Computed values

| Formula | Symmetry | Functional | Result |
|---|---|---|---|
| Ca2Te3O8 | C2/c | r²SCAN | ⟨q_Bader⟩(Ca) 1.63 e; ⟨q_Bader⟩(Te) 2.34 e; ⟨q_Bader⟩(O) -1.29 e |
| MgGa2Al | P4/mmm | r²SCAN | ⟨q_Bader⟩(Mg) 1.58 e; ⟨q_Bader⟩(Ga) -0.88 e; ⟨q_Bader⟩(Al) 0.19 e |
| Ta2Nb3Ru2 | C2/m | r²SCAN | ⟨q_Bader⟩(Ta) 0.61 e; ⟨q_Bader⟩(Nb) 0.46 e; ⟨q_Bader⟩(Ru) -1.29 e |
| ZnBeTe2 | Pmc21 | r2SCAN+rVV10 | ⟨q_Bader⟩(Zn) 0.58 e; ⟨q_Bader⟩(Be) 1.55 e; ⟨q_Bader⟩(Te) -1.07 e |
| Mn3As2 | C2/m | r²SCAN | ⟨q_Bader⟩(Mn) 0.82 e; ⟨q_Bader⟩(As) -1.23 e |
| Pt3Ag2 | P-3m1 | r²SCAN | ⟨q_Bader⟩(Pt) -0.15 e; ⟨q_Bader⟩(Ag) 0.23 e |
| Ba2(PO4)Br | P21/c | r²SCAN | ⟨q_Bader⟩(Ba) 1.65 e; ⟨q_Bader⟩(P) 3.85 e; ⟨q_Bader⟩(O) -1.58 e; ⟨q_Bader⟩(Br) -0.82 e |
| C12H20AuF6N4Sb | P-1 | r2SCAN+rVV10 | ⟨q_Bader⟩(N) -0.82 e; ⟨q_Bader⟩(H) 0.07 e; ⟨q_Bader⟩(Au) 0.44 e; ⟨q_Bader⟩(Sb) 3.39 e; ⟨q_Bader⟩(C) 0.20 e; ⟨q_Bader⟩(F) -0.73 e |
| Rb2CeAcTe4 | P2/m | r2SCAN+rVV10 | ⟨q_Bader⟩(Rb) 0.78 e; ⟨q_Bader⟩(Ce) 1.74 e; ⟨q_Bader⟩(Ac) 1.92 e; ⟨q_Bader⟩(Te) -1.31 e |
| Mn6Co5Ni | Immm | r²SCAN | ⟨q_Bader⟩(Mn) 0.50 e; ⟨q_Bader⟩(Co) -0.48 e; ⟨q_Bader⟩(Ni) -0.58 e |
| Ca6N3ICl2 | P-3m1 | r²SCAN | ⟨q_Bader⟩(Ca) 1.45 e; ⟨q_Bader⟩(N) -2.04 e; ⟨q_Bader⟩(I) -0.82 e; ⟨q_Bader⟩(Cl) -0.87 e |
| V4O5F7 | P21 | r2SCAN+U | ⟨q_Bader⟩(V) 2.33 e; ⟨q_Bader⟩(O) -0.88 e; ⟨q_Bader⟩(F) -0.70 e |
| Tl3HfSb3Se8 | R-3m | r2SCAN+rVV10 | ⟨q_Bader⟩(Tl) 0.57 e; ⟨q_Bader⟩(Hf) 2.07 e; ⟨q_Bader⟩(Sb) 1.06 e; ⟨q_Bader⟩(Se) -0.87 e |
| Ho3GaS6 | Cmc21 | r²SCAN | ⟨q_Bader⟩(Ho) 1.99 e; ⟨q_Bader⟩(Ga) 1.31 e; ⟨q_Bader⟩(S) -1.21 e |
| V7Ru5 | Cmmm | r²SCAN | ⟨q_Bader⟩(V) 0.89 e; ⟨q_Bader⟩(Ru) -1.24 e |
| KCu2InF8 | I422 | r2SCAN+U | ⟨q_Bader⟩(K) 0.90 e; ⟨q_Bader⟩(Cu) 1.42 e; ⟨q_Bader⟩(In) 2.25 e; ⟨q_Bader⟩(F) -0.75 e |